Calculated properties

| Formula | Space group | System | Functional | Remark | Energy of formation [eV] |
|---|---|---|---|---|---|
| Pt9Sc2Y | P4/mmm | neutral Pt vacancy defect (site 3 of 4), 24-atom cell, μ_i = μ_i(pure element) | r2SCAN meta-GGA | - | 2.25 |
| Pd3V13 | Amm2 | neutral vanadium vacancy defect (site 2 of 7), 32-atom cell, V-rich growth conditions | GGA-PBEsol | - | 2.30 |
| RbKAgP | Amm2 | neutral P-on-Ag antisite, 32-atom cell, from the pure elements | r2SCAN+D3(BJ)-ATM | - | 0.72 |
| Cu2AgAu4 | Pbam | neutral Cu antisite on the Au site (11-fold site), 28-atom cell, μ_i = μ_i(pure element) | GGA-PBEsol | - | 0.36 |
| La2Ni3AuAs4 | P-4m2 | neutral Au vacancy, 40-atom cell, from the pure elements | r2SCAN meta-GGA | - | -0.28 |
| InBiCu2Se4 | I-42m | neutral Se vacancy defect, 32-atom cell, μ_i = μ_i(pure element) | r2SCAN+SOC | doubtful: it includes the strain energy of another functional's geometry | 1.65 |
| LiF | I4/mmm | neutral F vacancy defect, (001) biaxial strain ε = -1.6%, 32-atom cell, F-rich limit | PBEsol+D3(BJ) | doubtful: it includes the strain energy of another functional's geometry | 7.18 |
| ZnTi10Sb5 | C2 | neutral Sb vacancy defect (next to 10 Ti), 32-atom cell, μ_i = μ_i(pure element) | DFT-LDA | doubtful: it includes the strain energy of another functional's geometry | 4.57 |
| Al3CoRh2 | P4/mmm | neutral Co vacancy defect, 24-atom cell, μ_i = μ_i(pure element) | GGA-PBEsol | - | 1.41 |
| GaIn3P3As | P3m1 | neutral P vacancy defect (next to 4 In), 32-atom cell, μ_i = μ_i(pure element) | MS0 | doubtful: it includes the strain energy of another functional's geometry | 2.51 |
| Al4CuPd3La2 | P-4m2 | neutral Cu antisite on the Pd site (5-fold site), 30-atom cell, μ_i = μ_i(pure element) | r2SCAN+D3(BJ)-ATM+SOC | doubtful: it includes the strain energy of another functional's geometry | 1.24 |
| IrZrY | P31m | neutral Ir self-interstitial, 27-atom cell, μ_i = μ_i(pure element) | r2SCAN meta-GGA | - | 0.85 |
| Ti4CrCN4 | C2/m | neutral N vacancy (next to 2 Cr and 4 Ti), 30-atom cell, from the pure elements | PET-OMat-S (machine-learned potential) | not the ground state | 2.05 |
| half-Heusler CuMgSb | - | neutral Cu self-interstitial, 24-atom cell, μ_i = μ_i(pure element) | GGA-PBEsol | - | 1.41 |
| GaInAs2 | I-42m | neutral As vacancy defect (next to 1 Ga and 3 In), 32-atom cell, μ_i = μ_i(pure element) | r2SCAN+D3(BJ) | - | 2.75 |
| V8Nb3Zr | P3m1 | neutral Nb antisite on the vanadium site (site 1 of 4), 36-atom cell, μ_i = μ_i(pure element) | HSE06 hybrid DFT | doubtful: it includes the strain energy of another functional's geometry | 0.27 |
| TaMo2RuGe8 | Pm | neutral Ge vacancy (site 4 of 8), 24-atom cell, from the pure elements | HSE06 hybrid DFT | doubtful: it includes the strain energy of another functional's geometry | 3.27 |
| Mg3Y3Au2Ga | P-62m | neutral Y vacancy, 27-atom cell, from the pure elements | GGA-PBEsol | - | 2.69 |
| Mg6AlO8 | Fm-3m | neutral O vacancy (5-fold site), 60-atom cell, from the pure elements | GGA-PBEsol | - | 0.47 |
| InNaK2Br4 | P2/m | neutral interstitial O, 32-atom cell, μ_i = μ_i(pure element) | HSE06 hybrid DFT | doubtful: it includes the strain energy of another functional's geometry | -0.25 |
| CsGeO6I | P312 | neutral O vacancy, 27-atom cell, from the pure elements | SevenNet-l3i5 (machine-learned potential) | - | 1.10 |
| Fe2CdO4 | I4_1/amd | neutral O vacancy defect, 28-atom cell, μ_i = μ_i(pure element) | HSE06 hybrid DFT | doubtful: it includes the strain energy of another functional's geometry | 3.71 |
| InZr4Te8 | R-3m | neutral interstitial C, 26-atom cell, μ_i = μ_i(pure element) | PET-OMAD-S (machine-learned potential) | - | 1.86 |
| YAuBi2 | C2/m | neutral Bi vacancy (12-fold site), 32-atom cell, from the pure elements | r2SCAN+SOC | doubtful: it includes the strain energy of another functional's geometry | 0.29 |